CuBe2Cl6 (space group #15) by r²SCAN+U+rVV10 -> volume 21.8 Å³ per atom
C14H16NiO2P2Se4 (space group P-1) by DFT-r2SCAN -> r2SCAN gap without the coupling 1.42 eV
Nb2IrPd (space group #123) by DFT-r2SCAN -> quadrupole coupling size (Pd) 11.5 MHz, highest NQR line (Pd) 3.46 MHz
Mn6CN2 (space group #162) by DFT-r2SCAN (remark: metallic, and in good metals electrons carry most of the heat) -> bulk over shear modulus 1.07, longitudinal sound speed 5.79 km/s, transverse sound speed 3.73 km/s, mean sound speed 4.10 km/s, Debye temperature 549 K, minimum lattice thermal conductivity 1.5 W/(m K)